First-principles data

1. Y3AlGeO8 in Cm: r²SCAN (remark: doubtful) hole effective mass (harmonic mean over directions) 2.497 m₀
2. Na2Cu2SSe in Amm2: r2SCAN+D3(BJ)-ATM (remark: doubtful) hole effective mass (harmonic mean over directions) 0.963 m₀
3. LiNaTe in P-62m, No. 189: N12 hole effective mass (harmonic mean over directions) 0.754 m₀
4. SnMg3BaN4 in Cm, No. 8: r²SCAN (remark: doubtful) hole effective mass (harmonic mean over directions) 1.070 m₀
5. InYS2 in R-3m, No. 166: SOGGA hole effective mass (harmonic mean over directions) 0.260 m₀, Hill shear modulus 28.39 GPa, modulus of elasticity (Hill average) 71.29 GPa, elastic stiffness constant C11 86.07 GPa, elastic stiffness constant C12 22.44 GPa
6. Bi4Ir4Se3S in R3, No. 146: r²SCAN hole effective mass (harmonic mean over directions) 0.364 m₀, ω_max(Γ) of the simulation cell 304.1 cm⁻¹, ΔH_mix relative to IrBiSe (P213) and IrBiS (P213) 7.323 meV per atom
7. MnCs2Cl5Br in I4mm, No. 107: SCAN+rVV10 (remark: doubtful) hole effective mass (harmonic mean over directions) 1.811 m₀
8. CaBaSiS4 in P2_1/m, No. 11: mTASK hole effective mass (harmonic mean over directions) 1.209 m₀
9. Y3O4I in P4/mmm, No. 123: OFR2 hole effective mass (harmonic mean over directions) 1.152 m₀
10. HfMg6O8 in Fm-3m, No. 225: r²SCAN (remark: doubtful) hole effective mass (harmonic mean over directions) 1.950 m₀
11. GaTlAg2SSe3 in P1, No. 1: r²SCAN (remark: doubtful: the gap is so narrow that the bands may be inverted) hole effective mass (harmonic mean over directions) 0.130 m₀
12. Hf2SiGeO8 in C222: GGA-PBEsol (remark: doubtful) hole effective mass (harmonic mean over directions) 5.691 m₀
13. Ag4Y3LaTe8 in P1, No. 1: GGA-PBEsol hole effective mass (harmonic mean over directions) 0.358 m₀, Hill shear modulus 20.35 GPa, modulus of elasticity (Hill average) 52.99 GPa, ω_max(Γ) of the simulation cell 184.3 cm⁻¹, ΔH_mix relative to YAgTe2 (P212121) and LaAgTe2 (P212121) 2.913 meV per atom, Poisson's ratio (Voigt–Reuss–Hill average) 0.302
14. Hf2H4SeS3 in Cm, No. 8: r2SCAN+D3(BJ)-ATM hole effective mass (harmonic mean over directions) 0.358 m₀
15. Pb4MgTe4Se in C2/m, No. 12: r²SCAN hole effective mass (harmonic mean over directions) 0.191 m₀, ω_max(Γ) of the simulation cell 170.9 cm⁻¹
16. BiSbNb2O8 in P-1, No. 2: r2SCAN+D3(BJ)-ATM hole effective mass (harmonic mean over directions) 1.831 m₀
17. TlAgNa2Br5Cl in P1, No. 1: r²SCAN (remark: doubtful) hole effective mass (harmonic mean over directions) 1.328 m₀
18. Al2GaP2N in Imm2, No. 44: TASK hole effective mass (harmonic mean over directions) 0.384 m₀
19. CuSbS4 in C2/c, No. 15: AK13 (remark: doubtful) hole effective mass (harmonic mean over directions) 2.606 m₀
20. Mg4SiGeO8 in F-43m, No. 216: GGA-PBEsol hole effective mass (harmonic mean over directions) 2.129 m₀, Hill shear modulus 107.6 GPa, modulus of elasticity (Hill average) 267.6 GPa, elastic stiffness constant C11 297.1 GPa, elastic stiffness constant C12 112.0 GPa
21. AsSeBr in P2_1/m, No. 11: r²SCAN hole effective mass (harmonic mean over directions) 1.147 m₀
22. TlRbO2 in R-3m, No. 166, on the lattice of RbLaO2: optB88-vdW (remark: doubtful) hole effective mass (harmonic mean over directions) 1.846 m₀
23. Ga2In2TeSeS2 in Cm, No. 8: r2SCAN+D3(BJ) hole effective mass (harmonic mean over directions) 0.330 m₀, ω_max(Γ) of the simulation cell 326.2 cm⁻¹, ΔH_mix relative to Ga4TeSeS2 (Cm) and In4TeSeS2 (Cm) 9.828 meV per atom
24. BaO3 in Aea2, No. 41: optB88-vdW hole effective mass (harmonic mean over directions) 2.315 m₀
25. HgCd3MgS5 in R3m, No. 160: GGA-PBEsol hole effective mass (harmonic mean over directions) 0.276 m₀, Hill shear modulus 17.27 GPa, modulus of elasticity (Hill average) 47.29 GPa, elastic stiffness constant C11 89.58 GPa, elastic stiffness constant C12 48.91 GPa
26. HgBeS2 in Pmc2_1, No. 26: GGA-PBEsol hole effective mass (harmonic mean over directions) 0.442 m₀, Hill shear modulus 32.20 GPa, modulus of elasticity (Hill average) 84.53 GPa, Poisson's ratio (Voigt–Reuss–Hill average) 0.313, polycrystalline longitudinal sound velocity 4.435 km s⁻¹
27. HfSi2C3 in P3m1, No. 156: r2SCAN+D3(BJ)-ATM hole effective mass (harmonic mean over directions) 2.215 m₀
28. Pb2CdBeP4 in I-4, No. 82: TASK hole effective mass (harmonic mean over directions) 0.110 m₀
29. AuAgF6 in R-3: r2SCAN+SOC (remark: doubtful) hole effective mass (harmonic mean over directions) 0.571 m₀
30. InAsS3Se in P1: MGGAC hole effective mass (harmonic mean over directions) 1.013 m₀
31. InB3N4 in P-43m, No. 215: SCAN (remark: doubtful) hole effective mass (harmonic mean over directions) 0.911 m₀
32. GaAlIn4P4Sb2 in P1, No. 1: r2SCAN+SOC (remark: doubtful) hole effective mass (harmonic mean over directions) 0.135 m₀